1. otherwise H-covered 4H-SiC(000-1) with bilayer steps, reaction C2H2(g) → C2H2* (addition to dangling bonds; one C atom bonds to each site) at an atom of a step's edge and a top atom bonded to it (bare Si and bare C), 2.62 nm² cell: ωB97M-V//r2SCAN+rVV10 (remark: r2SCAN+rVV10 missed its lab check on barriers) activation energy with respect to the adsorbed reactant 0.27 eV, E_TS relative to separated reactants -0.17 eV, E_a,rev 2.64 eV, max(E_j − E_i) over all states i and later states j of the reaction path 0.27 eV
2. bare monoclinic WO3(001), ligand transfer O* + SOCl2 → O-SOCl* + Cl*, which hands Cl to a top W atom (originally bonded to 5 O), 1.08 nm² cell: ωB97M-V//r2SCAN+rVV10 (remark: not checked against measurements) reaction barrier with respect to the adsorbed reactant 1.05 eV, transition state energy with respect to the separated reactants 0.07 eV, largest cumulative energy rise between any state and a later one on the reaction pathway 1.05 eV
3. amorphous Al2O3 film surface with an areal OH density of 7.2/nm², reaction O-H* + Mo(NtBu)2(NMe2)2 → O-Mo(NtBu)(NHtBu)(NMe2)2* (Mo(NtBu)2(NMe2)2 = bis(tert-butylimido)bis(dimethylamido)molybdenum), 2.22 nm² of surface per supercell: HSE06-D3(BJ)//r2SCAN+rVV10 (remark: r2SCAN+rVV10 missed its lab check on barriers; a lower path may exist; a proton moves first, over the path's highest saddle; includes a surface proton's move; one patch of a glass that a learned potential made; the slab has a lower form) energy barrier with respect to the adsorbed state 0.06 eV
4. a-SiCN:H with 21 at.% H (modeled as Si46N32C26H28), reaction Si-C + H2O → Si-OH + H-C of one molecule with one Si-C bond, for one 1.92 Å Si–C bond selected for low transition-state energy, attacked Si coordinated by 2 N and 2 C, leaving C by 1 H and 3 Si, at 84°, 111° and 113° to the breaking bond: rev-vdW-DF2 on r2SCAN+rVV10 geometries (remark: barely checked against measurements; the glass is a bond-switching model; other bonds change too; this glass's gap and easiest reactions may be those of defects; probably about 0.2 eV too low, to judge by coupled cluster on molecules; the highest of 2 saddles; a higher saddle may lie on the way) activation energy relative to the molecule's lowest-energy state next to the bond 0.49 eV
5. SiO2(101) surface (α-cristobalite) bearing 4.9 OH/nm² as single silanols, reaction O-Hf(NEtMe)3* + N2H4 → O-Hf(NEtMe)2(NHNH2)* + HNEtMe (co-reactant's ligand exchange; following O-H* + Hf(NEtMe)4 → O-Hf(NEtMe)3* + HNEtMe; the grafted Hf is bonded to one O and one OH of the surface), slab model with a 1.63 nm² lateral cell: r2SCAN+rVV10 (remark: this method missed its lab check on barriers; a barrierless path may exist; a higher saddle may lie on the way; a lower path may exist) activation energy with respect to the adsorbed reactant 1.21 eV, E_TS relative to separated reactants 0.11 eV
6. bare C54-TiSi2(001), etch step HF(g) → F (on 1 Ti) + H (on 1 Si) (HF breaking its H-F bond), 1.57 nm² cell: rev-vdW-DF2//r2SCAN+rVV10 (remark: not checked against measurements; a barrierless path may exist; the surface is metastable, as it has a lower form) reaction barrier with respect to the adsorbed reactant 0.02 eV, transition state energy with respect to the separated reactants -0.61 eV, reverse reaction barrier 1.43 eV
7. Si0.5Ge0.5(100)-(2×1) with one H per dimer atom, etch step (*Ge)2(*SiH)Ge(OH) + H2O(g) → (*Ge)2Ge(OH)2 + *SiH2 (H2O breaking the Ge-Si dimer bond), periodic surface cell, 1.22 nm² in area: HSE06-D3(BJ)//r2SCAN+rVV10 (remark: r2SCAN+rVV10 missed its lab check on barriers; one random arrangement of the alloy) reaction barrier with respect to the adsorbed reactant 1.45 eV, transition state energy with respect to the separated reactants 0.98 eV, reverse reaction barrier 1.26 eV
8. otherwise H-passivated Si(001)-2×1 surface, reaction SiHCl3(g) → SiHCl2* + Cl* (dissociative adsorption; SiHCl2 goes to the Si atom and Cl to the Sb atom) at the two atoms of one dimer (bare Si and bare Sb), slab model with a 2.36 nm² lateral cell: HSE06-D3(BJ)//r2SCAN+rVV10 (remark: r2SCAN+rVV10 missed its lab check on barriers; a lower path may exist; other bonds change too; the surface rearranged as it relaxed) activation energy relative to the initial point of the path 1.14 eV, E_TS relative to separated reactants 0.57 eV, E_a,rev 0.80 eV, max(E_j − E_i) over all states i and later states j of the reaction path 1.14 eV
9. clean (100)-oriented TiN surface, reaction Mo(NMe2)4 → C8H23MoN4* + H* (by C-H scission, on the surface's metal atoms; Mo(NMe2)4 = tetrakis(dimethylamido)molybdenum), 1.16 nm² of surface per supercell: optB88-vdW//r2SCAN+rVV10 (remark: r2SCAN+rVV10 missed its lab check on barriers; crowded by its periodic images; the path was followed in a higher electronic state) energy barrier with respect to the adsorbed state 0.16 eV, E_TS relative to the separated reactants -2.67 eV
10. monoclinic ZrO2(-111), hydroxylated (4.5 bridging OH per nm²), reaction O-H* + Ru(PhEt)(Et-chd) → O-Ru(PhEt)(Et-chd·H)* (Ru(PhEt)(Et-chd) = (1-ethyl-1,4-cyclohexadiene)(ethylbenzene)ruthenium), 1.33 nm² of surface per supercell: HSE06-D3(BJ)//r2SCAN+rVV10 (remark: r2SCAN+rVV10 missed its lab check on barriers; a lower path may exist) energy barrier with respect to the adsorbed state 1.47 eV, E_TS relative to the separated reactants 0.12 eV
11. (2×1) phase of Cl-covered Si(001), reaction SiH4(g) + Cl* → SiH3* + HCl(g) (exchange with a surface group; the two bonds swap partners) at a surface Si atom, slab model with a 2.36 nm² lateral cell: r2SCAN+rVV10 (remark: not checked against measurements; other bonds change too) activation energy with respect to the adsorbed reactant 1.89 eV, E_TS relative to separated reactants 1.78 eV, reverse activation barrier measured from the adsorbed final state 1.07 eV
12. clean (0001)-oriented β-Si3N4 slab, etch step *NH2 + *NH → *N + NH3(g) (NH3 forming from NH2 and a neighbouring NH; once the site has reacted with 3 HF), periodic surface cell, 1.50 nm² in area: RPBE//r2SCAN+rVV10 (remark: not checked against measurements; the initial surface may have a lower form; the surface is metastable, as it has a lower form) activation energy barrier 0.93 eV, reverse reaction barrier with the products still adsorbed 1.18 eV, effective barrier including desorption, defined as the largest rise from any state to a later state 1.35 eV